Calculated properties

Task: estimate the r2SCAN meta-GGA result for Y3Zr2TaN6 [C2/m].
Answer: number of electrons in occupied 4d states per Y atom 1.7, barycentre of the filled part of the Y 4d band referenced to the Fermi energy -4.00 eV, number of electrons in occupied 4d states per Zr atom 2.3, barycentre of the filled part of the Zr 4d band referenced to the Fermi energy -4.26 eV, number of electrons in occupied 5d states per Ta atom 3.0 and barycentre of the filled part of the Ta 5d band referenced to the Fermi energy -4.43 eV

Task: estimate the r2SCAN meta-GGA result for Mg6Ni [P-1, triclinic].
Answer: number of electrons in occupied 3d states per Ni atom 9.2 and barycentre of the filled part of the Ni 3d band referenced to the Fermi energy -1.64 eV

Task: estimate the r2SCAN meta-GGA result for Ti3P [I-4, tetragonal].
Answer: number of electrons in occupied 3d states per Ti atom 3.0, barycentre of the filled part of the Ti 3d band referenced to the Fermi energy -1.45 eV, number of electrons in occupied 3p states per P atom 3.9 and barycentre of the filled part of the P 3p band referenced to the Fermi energy -4.41 eV

Task: estimate the r2SCAN meta-GGA result for YAcO2S [P4mm, tetragonal].
Answer: number of electrons in occupied 2p states per O atom 4.8, O 2p-band center vs. VBM (occupied states) -2.14 eV, number of electrons in occupied 3p states per S atom 4.7 and S 3p-band center vs. VBM (occupied states) -0.97 eV

Task: estimate the r2SCAN meta-GGA result for TaV2N [C2/m].
Answer: number of electrons in occupied 5d states per Ta atom 3.9, barycentre of the filled part of the Ta 5d band referenced to the Fermi energy -2.48 eV, number of electrons in occupied 3d states per V atom 3.8, barycentre of the filled part of the V 3d band referenced to the Fermi energy -2.13 eV, number of electrons in occupied 2p states per N atom 4.1 and barycentre of the filled part of the N 2p band referenced to the Fermi energy -6.32 eV

Q: What does r2SCAN meta-GGA give for SrPt2In4 [Pnma, orthorhombic]?
A: The number of electrons in occupied 5d states per Pt atom is 9.1, the barycentre of the filled part of the Pt 5d band referenced to the Fermi energy is -3.25 eV, the number of electrons in occupied 5s states per In atom is 1.2, the barycentre of the filled part of the In 5s band referenced to the Fermi energy is -5.62 eV, the number of electrons in occupied 5p states per In atom is 2.1 and the barycentre of the filled part of the In 5p band referenced to the Fermi energy is -3.11 eV.

Q: What does r2SCAN meta-GGA give for MgNbF6 [C2/m, monoclinic]?
A: The number of electrons in occupied 4d states per Nb atom is 2.5, the Nb 4d-band center vs. VBM (occupied states) is -5.71 eV, the number of electrons in occupied 2p states per F atom is 5.6 and the F 2p-band center vs. VBM (occupied states) is -6.70 eV.

Task: estimate the r2SCAN meta-GGA result for Zr6RhSe2 [P-62m].
Answer: number of electrons in occupied 4d states per Zr atom 3.1, barycentre of the filled part of the Zr 4d band referenced to the Fermi energy -1.95 eV, number of electrons in occupied 4d states per Rh atom 8.2, barycentre of the filled part of the Rh 4d band referenced to the Fermi energy -3.45 eV, number of electrons in occupied 4p states per Se atom 4.4 and barycentre of the filled part of the Se 4p band referenced to the Fermi energy -5.59 eV

Task: estimate the r2SCAN meta-GGA result for Zr6NiZn2 [P-62m, hexagonal].
Answer: number of electrons in occupied 4d states per Zr atom 3.2, barycentre of the filled part of the Zr 4d band referenced to the Fermi energy -1.46 eV, number of electrons in occupied 3d states per Ni atom 8.7, barycentre of the filled part of the Ni 3d band referenced to the Fermi energy -2.71 eV, number of electrons in occupied 3d states per Zn atom 9.9 and barycentre of the filled part of the Zn 3d band referenced to the Fermi energy -6.96 eV

Task: estimate the r2SCAN meta-GGA result for quaternary Heusler MnCoNiSn.
Answer: number of electrons in occupied 3d states per Mn atom 5.6, barycentre of the filled part of the Mn 3d band referenced to the Fermi energy -3.08 eV, number of electrons in occupied 3d states per Co atom 7.9, barycentre of the filled part of the Co 3d band referenced to the Fermi energy -2.57 eV, number of electrons in occupied 3d states per Ni atom 8.9 and barycentre of the filled part of the Ni 3d band referenced to the Fermi energy -2.66 eV

Q: What does r2SCAN meta-GGA give for SrIr6Ge3Si [P-6m2, hexagonal]?
A: The number of electrons in occupied 5d states per Ir atom is 8.1, the barycentre of the filled part of the Ir 5d band referenced to the Fermi energy is -3.14 eV, the number of electrons in occupied 4s states per Ge atom is 1.4, the barycentre of the filled part of the Ge 4s band referenced to the Fermi energy is -9.55 eV, the number of electrons in occupied 4p states per Ge atom is 2.9 and the barycentre of the filled part of the Ge 4p band referenced to the Fermi energy is -4.30 eV.

Q: What does r2SCAN meta-GGA give for Pd5Zn2Sb [Fmm2, orthorhombic]?
A: The number of electrons in occupied 5p states per Sb atom is 3.3 and the barycentre of the filled part of the Sb 5p band referenced to the Fermi energy is -5.05 eV.

Q: What does r2SCAN meta-GGA give for La5Ru3Ga2 [I213]?
A: The number of electrons in occupied 5d states per La atom is 2.2, the barycentre of the filled part of the La 5d band referenced to the Fermi energy is -1.99 eV, the number of electrons in occupied 4f states per La atom is 0.2, the barycentre of the filled part of the La 4f band referenced to the Fermi energy is -1.51 eV, the number of electrons in occupied 4d states per Ru atom is 7.4 and the barycentre of the filled part of the Ru 4d band referenced to the Fermi energy is -2.00 eV.

Task: estimate the r2SCAN meta-GGA result for GdCuW2O8 [P-1, triclinic].
Answer: number of electrons in occupied 5d states per Gd atom 1.1, Gd 5d-band center vs. VBM (occupied states) -5.21 eV, number of electrons in occupied 4f states per Gd atom 7.1, Gd 4f-band center vs. VBM (occupied states) -4.42 eV, number of electrons in occupied 3d states per Cu atom 9.7 and Cu 3d-band center vs. VBM (occupied states) -0.65 eV

Q: What does r²SCAN+U give for CaLaFeSbO6 [P1, triclinic]?
A: The number of electrons in occupied 5d states per La atom is 1.2, the La 5d-band center vs. VBM (occupied states) is -4.22 eV, the number of electrons in occupied 4f states per La atom is 0.2, the La 4f-band center vs. VBM (occupied states) is -3.29 eV, the number of electrons in occupied 3d states per Fe atom is 6.2 and the Fe 3d-band center vs. VBM (occupied states) is -3.41 eV.

Task: estimate the r2SCAN meta-GGA result for CuIn5 [P4/mmm, tetragonal].
Answer: number of electrons in occupied 3d states per Cu atom 9.7, barycentre of the filled part of the Cu 3d band referenced to the Fermi energy -3.31 eV, number of electrons in occupied 5s states per In atom 1.3, barycentre of the filled part of the In 5s band referenced to the Fermi energy -4.76 eV, number of electrons in occupied 5p states per In atom 1.8 and barycentre of the filled part of the In 5p band referenced to the Fermi energy -3.65 eV

Q: What does r²SCAN+U give for LaZnFeSnO6 [Pc]?
A: The number of electrons in occupied 5d states per La atom is 1.2, the La 5d-band center vs. VBM (occupied states) is -2.74 eV, the number of electrons in occupied 4f states per La atom is 0.2, the La 4f-band center vs. VBM (occupied states) is -1.77 eV, the number of electrons in occupied 3d states per Zn atom is 9.9 and the Zn 3d-band center vs. VBM (occupied states) is -4.67 eV.

Task: estimate the r2SCAN meta-GGA result for La2Ag5Al5 [Pmmm].
Answer: number of electrons in occupied 5d states per La atom 2.3, barycentre of the filled part of the La 5d band referenced to the Fermi energy -2.23 eV, number of electrons in occupied 4f states per La atom 0.1, barycentre of the filled part of the La 4f band referenced to the Fermi energy -1.94 eV, number of electrons in occupied 4d states per Ag atom 9.7 and barycentre of the filled part of the Ag 4d band referenced to the Fermi energy -5.61 eV

Task: estimate the r²SCAN+rVV10 result for C13H12BrN3O4 [Cc].
Answer: number of electrons in occupied 2p states per N atom 3.0, N 2p-band center vs. VBM (occupied states) -5.16 eV, number of electrons in occupied 4p states per Br atom 5.0 and Br 4p-band center vs. VBM (occupied states) -1.85 eV

Q: What does r²SCAN+U+rVV10 give for TlMn2Cl5 [Cmcm, orthorhombic]?
A: The number of electrons in occupied 6s states per Tl atom is 2.0, the Tl 6s-band center vs. VBM (occupied states) is -2.87 eV, the number of electrons in occupied 6p states per Tl atom is 0.8, the number of electrons in occupied 3d states per Mn atom is 5.2, the Mn 3d-band center vs. VBM (occupied states) is -2.87 eV and the number of electrons in occupied 3p states per Cl atom is 5.6.

Task: estimate the r2SCAN meta-GGA result for quaternary Heusler MnCoNiAl.
Answer: number of electrons in occupied 3d states per Mn atom 5.7, barycentre of the filled part of the Mn 3d band referenced to the Fermi energy -2.51 eV, number of electrons in occupied 3d states per Co atom 7.9, barycentre of the filled part of the Co 3d band referenced to the Fermi energy -2.03 eV, number of electrons in occupied 3d states per Ni atom 8.8 and barycentre of the filled part of the Ni 3d band referenced to the Fermi energy -2.49 eV

Task: estimate the r²SCAN+rVV10 result for C12H24Br2N6S3Zn [R3].
Answer: number of electrons in occupied 2p states per C atom 2.7, C 2p-band center vs. VBM (occupied states) -4.59 eV, number of electrons in occupied 3p states per S atom 4.5, S 3p-band center vs. VBM (occupied states) -1.62 eV, number of electrons in occupied 4p states per Br atom 5.7 and Br 4p-band center vs. VBM (occupied states) -0.89 eV

Q: What does r2SCAN meta-GGA give for Y6CoPt2 [P21/c]?
A: The number of electrons in occupied 4d states per Y atom is 2.0, the barycentre of the filled part of the Y 4d band referenced to the Fermi energy is -1.91 eV, the number of electrons in occupied 3d states per Co atom is 8.0, the barycentre of the filled part of the Co 3d band referenced to the Fermi energy is -1.79 eV, the number of electrons in occupied 5d states per Pt atom is 9.0 and the barycentre of the filled part of the Pt 5d band referenced to the Fermi energy is -3.74 eV.

Task: estimate the r²SCAN+rVV10 result for C9H10NO12Pr [P-1, triclinic].
Answer: number of electrons in occupied 2p states per C atom 2.2, C 2p-band center vs. VBM (occupied states) -5.22 eV, number of electrons in occupied 2p states per O atom 4.8 and O 2p-band center vs. VBM (occupied states) -3.21 eV

Task: estimate the r2SCAN meta-GGA result for YPd14Bi [P4/mmm, tetragonal].
Answer: number of electrons in occupied 4d states per Y atom 1.9, barycentre of the filled part of the Y 4d band referenced to the Fermi energy -3.04 eV, number of electrons in occupied 4d states per Pd atom 9.3, barycentre of the filled part of the Pd 4d band referenced to the Fermi energy -2.44 eV, number of electrons in occupied 6s states per Bi atom 1.7 and barycentre of the filled part of the Bi 6s band referenced to the Fermi energy -11.55 eV

Q: What does r2SCAN meta-GGA give for Mn2Pd8As [P4/mmm, tetragonal]?
A: The number of electrons in occupied 3d states per Mn atom is 5.4, the barycentre of the filled part of the Mn 3d band referenced to the Fermi energy is -2.91 eV, the number of electrons in occupied 4d states per Pd atom is 9.3, the barycentre of the filled part of the Pd 4d band referenced to the Fermi energy is -2.75 eV, the number of electrons in occupied 4s states per As atom is 1.6 and the barycentre of the filled part of the As 4s band referenced to the Fermi energy is -12.27 eV.

Q: What does r2SCAN meta-GGA give for SrMg2Ag [Cmcm, orthorhombic]?
A: The number of electrons in occupied 4d states per Ag atom is 9.9 and the barycentre of the filled part of the Ag 4d band referenced to the Fermi energy is -5.25 eV.

Task: estimate the r2SCAN meta-GGA result for Y2Ti4Cu3N3 [C2/c, monoclinic].
Answer: number of electrons in occupied 4d states per Y atom 2.1, barycentre of the filled part of the Y 4d band referenced to the Fermi energy -2.53 eV, number of electrons in occupied 3d states per Ti atom 2.7, barycentre of the filled part of the Ti 3d band referenced to the Fermi energy -2.39 eV, number of electrons in occupied 3d states per Cu atom 9.7 and barycentre of the filled part of the Cu 3d band referenced to the Fermi energy -3.12 eV

Task: estimate the r²SCAN+U+rVV10 result for RbLi2MnCl6 [P1, triclinic].
Answer: number of electrons in occupied 4p states per Rb atom 6.0, Rb 4p-band center vs. VBM (occupied states) -8.66 eV, number of electrons in occupied 3d states per Mn atom 5.0, Mn 3d-band center vs. VBM (occupied states) -3.66 eV, number of electrons in occupied 3p states per Cl atom 5.6 and Cl 3p-band center vs. VBM (occupied states) -1.78 eV

Q: What does r2SCAN meta-GGA give for Ba2Pd4Sn3Sb [P-4m2, tetragonal]?
A: The number of electrons in occupied 5p states per Ba atom is 6.0, the barycentre of the filled part of the Ba 5p band referenced to the Fermi energy is -13.54 eV, the number of electrons in occupied 4d states per Pd atom is 9.4, the barycentre of the filled part of the Pd 4d band referenced to the Fermi energy is -3.13 eV, the number of electrons in occupied 5s states per Sn atom is 1.6 and the barycentre of the filled part of the Sn 5s band referenced to the Fermi energy is -7.34 eV.

Q: What does r2SCAN meta-GGA give for TiFeIn5 [P4/mmm]?
A: The number of electrons in occupied 5p states per In atom is 2.1 and the barycentre of the filled part of the In 5p band referenced to the Fermi energy is -3.87 eV.

Task: estimate the r2SCAN meta-GGA result for Ti4GeSb7 [Pm].
Answer: number of electrons in occupied 5s states per Sb atom 1.7, barycentre of the filled part of the Sb 5s band referenced to the Fermi energy -9.61 eV, number of electrons in occupied 5p states per Sb atom 3.4 and barycentre of the filled part of the Sb 5p band referenced to the Fermi energy -3.43 eV